Computed values

When the reaction C8H17S* → C8H17* + S* at a full inhibitor layer of 1-octanethiol (bound by OctSH → C8H17S* + ½ H2; 6.1 per nm²) on Cu(111) (clean surface) (1.48 nm² cell) is calculated with transition-state theory on optB88-vdW//r2SCAN+rVV10 (remark: r2SCAN+rVV10 missed its lab check on layers' densities and losses; the product can fall back, so it assumes a further step that takes 1 s; the products may lie far above their lowest places), the log10 of the net rate per site in s⁻¹, ignoring competing reactions (150 °C) is -15.0, the log10 of the net rate per site in s⁻¹, ignoring competing reactions (250 °C) is -12.2, the log10 of the net rate per site in s⁻¹, ignoring competing reactions (350 °C) is -10.2 and the log10 of the net rate per site in s⁻¹, ignoring competing reactions (450 °C) is -8.8.
When tetragonal (P42/nmc) Hf0.5Zr0.5O2 with Gd on 3.12% of the cation sites and Ta on 3.12% of the cation sites (stress-free, one quasi-random Hf15Zr15GdTaO64 cell) is calculated with r2SCAN+rVV10, the effective coordination number of Ta is 4.6, the mean bond length of Ta is 1.948 Å, the effective coordination number of O is 3.3 and the mean bond length of O is 2.142 Å.
We ran scalar-relativistic r2SCAN on the rubidium–antimony neutral-atom pair in isolation (lowest electronic state found, spin-unrestricted) and found that its expectation value of S² (0.7 Å apart) is 0.00, its expectation value of S² (0.8 Å apart) is 0.00, its expectation value of S² (0.9 Å apart) is 0.00, its expectation value of S² (1 Å apart) is 0.00, its expectation value of S² (1.1 Å apart) is 0.00 and its expectation value of S² (1.2 Å apart) is 0.00.
When the etch step *Al + *OH + HBr(g) → *Al-Br + H2O(g) (HBr turning OH into H2O) on hydroxylated α-Al2O3(1-102), with 4.1 terminal OH and 4.1 bridging OH per nm² (1.22 nm² cell) is calculated with ωB97M-V//r2SCAN+rVV10 (remark: not checked against measurements), the reaction energy (from the separated reactants to the separated products) is -0.09 eV, the reaction energy (from the separated reactants to the separated products, at the best site found) is -0.40 eV and the reaction energy (from the separated reactants to the adsorbed products, before desorption) is -1.61 eV.
We ran r2SCAN+rVV10//rev-vdW-DF2 on CH3CH(CH3)NCH2* → CH3CH(CH3)NCH* + H* on Ni(111) (remark: the same calculation in rev-vdW-DF2 missed its lab check) and found that its activation barrier from the adsorbed reactant is 0.16 eV and its energy of the transition state relative to the gas-phase reactant is -1.51 eV.
When wurtzite Al0.67Sc0.33N with Hf on 2.08% of the cation sites and C on 2.08% of the anion sites (stress-free, one quasi-random Al31Sc16HfCN47 cell) is calculated with PBEsol, the longitudinal sound speed along c at open circuit is 8.15 km/s.
We ran LAK on r2SCAN geometries on an O atom (neighbours Ga at 1.98 Å (which has 5 O), In at 2.07 Å (4 O), In at 2.08 Å (5 O); 3.18 Å from the defect) at an O vacancy (charge +2; the missing O was bonded to 2 In, 1 Ga and 1 Zn; nearest metals In at 2.3 Å, Zn at 2.5 Å, In at 3.0 Å, Ga at 3.3 Å and Ga at 3.4 Å) in non-crystalline InGaZnO4 formed by cooling at 270 kelvin per picosecond (remark: such values missed their lab check; a learned potential made the glass; includes a lasting rearrangement of the glass) and found that its quadrupole coupling C_Q of ¹⁷O is 4.97 MHz and its field-gradient asymmetry η is 0.35.
When an O atom (bonded to 1 In, 1 Ga and 1 Zn; 3.71 Å from the defect) at an O vacancy holding one H (charge -1; as H on metal; the missing O was bonded to 2 In, 1 Ga and 1 Zn; nearest metals In at 2.0 Å, Zn at 2.0 Å, Ga at 2.5 Å, In at 2.6 Å and Zn at 3.1 Å) in amorphous In-Ga-Zn oxide (In:Ga:Zn = 1:3:6) is calculated with r2SCAN (remark: not checked against measurements; a learned potential made the glass; the structure isn't a minimum in HSE06; metals trap two of the electrons, and in HSE06 such forms are almost never as stable as charge +1; includes a lasting rearrangement of the glass; without the cell's charged background, about 0.2 eV higher per unit of positive charge; with the core hole its sign may differ), the initial-state O 1s binding-energy shift (relative to its element's mean in the defect-free film) is -0.25 eV and the initial-state O 1s binding-energy shift (relative to the same atom without the defect) is 0.05 eV.
We ran PBEsol on a single aluminum atom adsorbed on the Al/Li-terminated (110) facet of Al3Li in the L12 phase (top atoms shifted to the lowest form found in the cut's own cell) (remark: not checked against measurements; its lowest form is Al on Li's site plus Li adatom; this form of the face wouldn't be stable in equilibrium) and found that its effective formation energy (against the bulk, stoichiometric crystal at 300 °C) is 0.39 eV.
When SiH3I* ⟶ SiH2I* + H* at the Ni-terminated (100) facet of δ-phase Ni2Si (lattice constants b < a < c) is calculated with harmonic transition-state theory on r2SCAN+rVV10//rev-vdW-DF2 (remark: the same calculation in rev-vdW-DF2 missed its lab check on barriers; a pose with a barely broken bond is lower; it probably has a faster way to split), the log10 of the backward rate constant in s⁻¹ (300 °C, per site at unit coverages) is 9.6.
When an O atom (bonded to 1 In, 2 Ga and 2 Zn at 2.06 to 2.24 Å) in amorphous phase of In-Ga-Zn-O with 2:2:1 cation stoichiometry (defect-free, quenched sample 3) is calculated with r2SCAN with semicore states (remark: such values missed their lab check; a learned potential made the glass), the quadrupole coupling C_Q of ¹⁷O is 2.43 MHz.
When tetragonal (P4mm) BaTiO3(001) sandwiched between short-circuited Ag(001) electrodes (16 cation planes thick, ending in TiO2 below and BaO above, fcc Ag strained to fit the film, abrupt single-domain model, polarized toward the top interface, reached by spontaneous reversal from the opposite polarity) is calculated with r2SCAN+rVV10 (remark: not checked against measurements), the out-of-plane strain in the film's middle (relative to the bulk at the same in-plane lattice) is 0.0 % and the mean out-of-plane polar cation-anion offset in the bulk is 0.14 Å.
We ran ωB97X-D3(BJ) on gaseous CF2Br (name: bromodifluoromethyl radical) and found that its zero-point energy is 0.270 eV.
We ran ωB97M-V//ωB97X-D3(BJ) on gaseous IrF2Cl2⁺ (cation of: dichlorodifluoroiridium) (remark: a ground state's spin is unsure) and found that its ground-state spin multiplicity is 1.
When substitutional F (F_Al) in the off-centre configuration in Al3Nb (niobium trialuminide) [I4/mmm, #139] (the 2b Al site, D022 structure) is calculated with LAK + defect scattering theory (remark: not checked against measurements; only the initial slope, as a whole at.% may add far less), the residual resistivity in the dilute limit (averaged over directions) is 273 μΩ cm per at.%.
We ran r2SCAN+rVV10 on the reaction SiH2Cl* → SiH* + HCl(g) (elimination from an adsorbed fragment; the group's Cl leaves with one of its own H atoms) at the two atoms of one dimer (Ge-SiH2Cl and Ge-H) on otherwise H-covered Si(001)-2×1 (2.36 nm² cell) (remark: not checked against measurements) and found that its activation barrier (from the start of the path) is 2.94 eV, its reverse barrier (from the adsorbed products) is 0.32 eV and its overall barrier (largest rise from any state to a later one, desorption included) is 2.94 eV.